DFT results

| compound | space group | system | method | result | measured |
|---|---|---|---|---|---|
| Zr3Pt4P4 | I-42m | - | hybrid DFT (HSE06) | calculated band gap Eg 1.26 eV | - |
| Mg2Ta2O7 | C2/m, #12 | -1.5% axial strain in the [100] direction | DFT-PBEsol | me* 1.74 m_e | - |
| diphosphorus trioxide | Cmc2_1, #36 | - | RPA@r2SCAN | E_form -1.62 eV atom⁻¹ | P4O6 (P21/m): formation enthalpy -1640.1 kJ/mol (298 K) |
| VNiSi3 | Cmmm | - | r2SCAN+rVV10 | DOS within ~0.2 eV of EF 0.387 states/eV per atom; DOS spin polarization near EF 34.93 %; highest spin moment of any atom 2.008 μ_B | - |